{"compound": "ordered Ga0.625Al0.375As0.75Sb0.25", "space_group": "#6", "method": "hybrid DFT (HSE06)", "calculated widest gap near the Fermi level [eV]": 1.236, "calculated gap between filled and empty levels [eV]": 1.236}
{"compound": "Ta4Co2PdSe12", "system": "neutral cobalt-on-selenium antisite defect (Co(Se)) (site 3 of 6) in a sheet, 38-atom host supercell", "method": "DFT (r2SCAN)", "net spin moment of the cell [μB]": 1, "largest spin moment on one atom [μB]": 1.542}